{"formula": "cotunnite-type CaH2", "sg": "Pnma", "case": "(100) surface, 8.9 Å film", "xc": "HSE06@PBE", "EA [eV]": 1.69}
{"formula": "HfO2 (hafnia)", "sg": "Pbca", "case": "(001) facet, 10.1 Å film", "xc": "r2SCAN", "EA [eV]": 3.70, "experiment": "HfO2 (phase not stated): electron affinity 2.5 eV"}
{"formula": "YNbO4 (yttrium niobate)", "sg": "P2/c", "case": "(001) facet, 5.3 Å film", "xc": "PBEsol", "EA [eV]": 3.17}
{"formula": "CoZnOS(11-20) slab", "sg": "P3m1", "case": "6.9 Å film", "xc": "PBEsol", "EA [eV]": 5.05}
{"formula": "LaYO3 (lanthanum yttrium oxide)", "sg": "C2/m", "case": "(010) facet, 3.8 Å film", "xc": "HSE06@PBE", "EA [eV]": 1.19}
{"formula": "CsKH2F4(100) slab", "sg": "I422", "case": "8.9 Å film", "xc": "PBEsol", "remark": "doubtful: the cells may differ in a second way, such as a distortion that only some of them made, so their differences needn't come from the stated change", "EA [eV]": 1.16}
{"formula": "trigonal lithium hexafluorozirconate(10-10) slab", "case": "8.6 Å film", "xc": "PBEsol", "EA [eV]": 1.97}
{"formula": "ZrSSe", "sg": "P3m1", "case": "2D form, 2 layers", "xc": "HSE06@PBE", "remark": "doubtful", "EA [eV]": 4.71}
{"formula": "BiSbTe3", "sg": "P2/m", "case": "2D form, 1 layer", "xc": "HSE06@PBE", "EA [eV]": 4.03}
{"formula": "NaTaO3 (sodium tantalate)", "sg": "Cmcm", "case": "(100) facet, 3.6 Å film", "xc": "MS2", "EA [eV]": 3.48}
{"formula": "α-CdSO4", "sg": "Pmn21", "case": "(100) surface, 13.0 Å film", "xc": "PBE+D3", "EA [eV]": 4.59}
{"formula": "GaS (gallium(II) sulfide)", "case": "Si_{Ga} in a sheet, 1 in 18", "xc": "HSE06", "remark": "doubtful", "EA [eV]": 3.53}
{"formula": "In2SeS", "sg": "P-3m1", "case": "2D form, 1 layer", "xc": "PBE+D3(BJ)", "remark": "doubtful", "EA [eV]": 4.58}
{"formula": "rutile SnO2", "sg": "P42/mnm", "case": "(001) surface, 6.4 Å film", "xc": "PBEsol", "EA [eV]": 6.11, "experiment": "SnO2 (P42/mnm): electron affinity 4.9 eV"}
{"formula": "Bi2Te3 (bismuth telluride)", "sg": "R-3m", "case": "2D form, 2 layers", "xc": "PBE", "EA [eV]": 4.41, "experiment": "Bi2Te3 (R-3m): electron affinity 5.2 eV"}
{"formula": "GeBi2Te4", "sg": "R-3m", "case": "2D form, 1 layer", "xc": "LDA", "EA [eV]": 4.30}
{"formula": "B2AsSb(11-20) slab", "sg": "R3m", "case": "3.5 Å film", "xc": "RPBE", "EA [eV]": 3.71}
{"formula": "Sn4PbGe3Se8", "case": "2D form", "xc": "HSEsol", "remark": "doubtful", "EA [eV]": 3.40}
{"formula": "In2NAs(11-20) slab", "sg": "P3m1", "case": "7.7 Å film", "xc": "PBEsol", "EA [eV]": 4.56}
{"formula": "Al3PAs2(11-20) slab", "sg": "P3m1", "case": "8.0 Å film", "xc": "HSEsol", "EA [eV]": 4.12}
{"formula": "VCrO2Cl2", "sg": "Pmm2", "case": "2D form, 3 layers", "xc": "LDA+U", "remark": "doubtful", "EA [eV]": 5.53}
{"formula": "In2GaAs3(100) slab", "sg": "Imm2", "case": "8.4 Å film", "xc": "LDA", "EA [eV]": 4.04}
{"formula": "Hg2ZnTe3(010) slab", "sg": "Imm2", "case": "6.7 Å film", "xc": "PBEsol", "EA [eV]": 3.57}
{"formula": "romarchite (tin monoxide)", "case": "2D form, 4 layers", "xc": "r2SCAN", "EA [eV]": 3.94, "experiment": "SnO (P4/nmm): electron affinity 3.8 eV (printed film about 4 nm thick, UPS)"}
{"formula": "zinc-blende cadmium sulphide(110) slab", "sg": "F-43m", "case": "10.3 Å film", "xc": "HSE06@PBE", "EA [eV]": 4.19, "experiment": "CdS (P63mc): electron affinity 4.5 eV (n-type)"}
{"formula": "2H-SnS2", "sg": "P-3m1", "case": "sheet, 1 layer", "xc": "PBE+D3(BJ)", "EA [eV]": 5.19, "experiment": "SnS2 (P-3m1): electron affinity 4.16 eV (single crystal, 300 K, slight surface contamination, possible band bending, XPS and IPES)"}
{"formula": "SiSn(001) slab", "sg": "Pmma", "case": "6.1 Å film, hydrogen-capped", "xc": "HSE06", "EA [eV]": 3.63}
{"formula": "WS2 (tungsten disulfide)", "case": "2D form", "xc": "HSE06", "EA [eV]": 3.58}
{"formula": "B4N2PAs", "sg": "P3m1", "case": "(11-20) surface, 5.9 Å film", "xc": "LDA", "remark": "doubtful: the cells may differ in a second way, such as a distortion that only some of them made, so their differences needn't come from the stated change", "EA [eV]": 4.14}
{"formula": "SiGe(010) slab", "sg": "Ama2", "case": "11.1 Å film, hydrogen-capped", "xc": "PBEsol", "EA [eV]": 3.73}
{"formula": "TaNbN2", "sg": "Cmc21", "case": "(110) surface, 8.2 Å film", "xc": "vdW-DF-cx", "EA [eV]": 2.83}
{"formula": "SiO2 (silica)", "sg": "Cc", "case": "(010) facet, 8.7 Å film", "xc": "r2SCAN", "EA [eV]": 4.34, "experiment": "SiO2 (amorphous): electron affinity 0.9 eV (298 K)"}